[r2SCAN] bixbyite In2O3 (Ia-3), Hf_In–Zn_In, charge 0, on the In site with 6 O at 2.13 to 2.23 Å and the In site with 6 O at 2.18 Å (remark: such values missed their lab check, which had only other elements): initial-state In 3d core-level binding energy shift relative to the pristine crystal for an atom 2.9 Å from the defect center = -0.02 eV, In 3d ΔBE (initial state, defective minus perfect crystal, 2-atom average at 4.3 Å from the defect center) = -0.14 eV, initial-state In 3d core-level binding energy shift relative to the pristine crystal for an atom 4.9 Å from the defect center = -0.17 eV
[r2SCAN] zincblende InP (F-43m), P_In–P_In, charge -2 (remark: such values missed their lab check, which had only other elements; one k-point can split like atoms by about 0.3 eV): initial-state In 3d core-level shift (ΔBE) from pristine bulk for one atom in the shell 4.8 Å from the defect center, ranked 2nd of the shell's 3 site classes by decreasing value = -0.28 eV, initial-state In 3d core-level binding-energy shift relative to the perfect crystal (single atom 4.8 Å from the defect center, highest value among 3 inequivalent sites at that distance) = -0.01 eV, initial-state P 2p core-level binding energy shift relative to the pristine crystal for an atom 4.9 Å from the defect center = -0.37 eV, initial-state P 2p core-level binding energy shift relative to the pristine crystal for an atom 5.3 Å from the defect center = -0.95 eV, In 3d ΔBE (initial state, defective minus perfect crystal, 2-atom average at 6.4 Å from the defect center) = -0.60 eV, initial-state In 3d core-level binding energy shift relative to the pristine crystal for an atom 6.5 Å from the defect center = -0.59 eV